Simulation summary

According to rev-vdW-DF2 with HSE06 band edges, a palladium interstitial defect (Pd_i) in O2Zr [Pca2_1, orthorhombic] (with the pure elements as reservoirs) (remark: a lower state may be missing; not checked against measurements) has an energy of defect formation with the Fermi level at the gap centre of 4.89 eV and a thermodynamically stable charge state at EF = E_VBM + Eg/2 of 0.00 e.

According to rev-vdW-DF2, AlH2(N(CH3)3) adsorbed on Al-terminated θ-CuAl2(001) (remark: this method missed its lab check) has a ΔE_form (ref. Al(s), CH4(g), NH3(g), H2(g)) of 1.27 eV.

At the optB88-vdW//rev-vdW-DF2 level, the reaction NH3* + Br* → NH2* + HBr* on Al-terminated Al3Ti(110) (remark: the same calculation in rev-vdW-DF2 missed its lab check; a lower path, on which other bonds change too, may exist; a lower minimum lies just before the saddle) shows an activation barrier from reactants adsorbed at infinite separation of 1.43 eV.

According to r²SCAN + defect scattering theory, an iridium-on-aluminum antisite (IrAl) in Al3Ir [P6_3/mmc, hexagonal] (the 2b Al site) (remark: not checked against measurements; the lattice has imaginary phonons in one or more functionals) has a Δρ0,avg/c in the dilute limit of 115 μΩ cm per at.%, a Δρ0,a/c in the dilute limit of 118 μΩ cm per at.% and an out-of-plane (c-axis) residual resistivity per at.%, dilute limit of 109 μΩ cm per at.%.

According to r²SCAN on r²SCAN+rVV10 geometries, Ca_Al at the 180° (10-10) domain wall in wurtzite AlN (the zigzag inversion boundary IDB*, charge -1, one defect per 93 Å² of wall) (remark: not checked against measurements; uncorrected for its images' field, which can attract the wall) has an Eb to the domain wall (positive if attractive) of 0.127 eV and an absolute difference in defect energy between the two domains of 0.000 eV.

According to harmonic transition-state theory on optB88-vdW//rev-vdW-DF2, breakdown of SiH2CH3 already adsorbed on Co/Si-terminated CoSi2(110) into CH3* and SiH2* (remark: the same calculation in rev-vdW-DF2 missed its lab check on barriers) has a log10(kf/s⁻¹) at 200 °C of 0.2, a log10(kf/s⁻¹) at 300 °C of 2.4, a log10(kf/s⁻¹) at 400 °C of 3.9 and a log10 kb (s⁻¹ per site, unit coverages) at 300 °C of 5.7.

At the HSE06-D3//r²SCAN+rVV10 level, MoO2Cl2 adsorbed on Si(100)-(2×1), with one OH and one H on each dimer, and every OH on the same side of the row (coverage 0.85 per nm², reacted: 1 of its O on 1 Si, its Mo on 1 Si, inserted into a surface bond, and in the surface 1 Si-Si bond opened) (remark: not checked against measurements; other products may be lower) shows an adsorption energy of the reacted state relative to the gas-phase molecule (negative if exothermic) of -1.59 eV.

At the r2SCAN level, GaAs [F-43m] (in tension along [110], other stresses relaxed) shows a separation of the gallium–arsenic neighbours most extended by the load at 12.5% applied tensile strain of 2.584 Å, a separation of the gallium–arsenic neighbours most extended by the load at 15% applied tensile strain of 2.613 Å, a separation of the gallium–arsenic neighbours most extended by the load at 17.5% applied tensile strain of 2.643 Å, a separation of the gallium–arsenic neighbours most extended by the load at 20% applied tensile strain of 2.674 Å, a separation of the gallium–arsenic neighbours most extended by the load at 22.5% applied tensile strain of 2.705 Å and a separation of the gallium–arsenic neighbours most extended by the load at 25% applied tensile strain of 2.730 Å.

At the PBEsol level, an N-terminated rock-salt TiN(111) barrier layer of 15 atomic planes between bcc Mo(110) leads (listed from the bottom up, matched at 10:9:10 surface cells, strained by up to 0.9%, close-packed rows parallel) (remark: the same calculation in r2SCAN missed its lab check; an idealized interface) shows a W_adh (TiN/upper Mo) of 5.56 J m-2.

According to scalar-relativistic r²SCAN, a free pair of neutral boron and silicon atoms (lowest electronic state found, head-on collision, by centre-of-mass energy) (remark: not checked against measurements) has a minimum approach distance at an energy of 1 eV of 1.400 Å, a minimum approach distance at an energy of 3 eV of 1.330 Å, a minimum approach distance at an energy of 10 eV of 1.174 Å, a minimum approach distance at an energy of 30 eV of 0.933 Å, a minimum approach distance at an energy of 100 eV of 0.647 Å and a minimum approach distance at an energy of 300 eV of 0.4467 Å.

At the LDA level, wurtzite Al0.67Sc0.33N doped with 8.33% Y on the cation sites ((0001) film at -1% biaxial strain, one quasi-random Al28Sc16Y4N48 cell, lowest unconstrained path found for polarization reversal in 48 formula units) (remark: not checked against measurements) shows a switching barrier Eb of 70.0 meV per formula unit.

According to r²SCAN ΔSCF, a Ga atom (neighbours O at 1.82, 1.83 and 1.85 Å; H at 1.62 Å; nearest metal Zn at 3.16 Å; 1.62 Å from the defect) at an O vacancy holding one H (charge -1; as H on metal; the missing O was bonded to 2 In and 1 Ga; nearest metals Ga at 1.7 Å, In at 1.9 Å, Ga at 3.3 Å, Zn at 3.6 Å and In at 3.7 Å) in amorphous InGaZnO4 with a low mass density of 4.75 g cm⁻³ (remark: not checked against measurements; a learned potential made the glass; it may ionize in a larger cell; metals trap two of the electrons, and in HSE06 such forms are almost never as stable as charge +1; without the cell's charged background, about 0.2 eV higher per unit of positive charge) has a core-electron binding energy shift ΔCEBE of Ga 2p from the Ga mean in the defect-free film of -0.32 eV.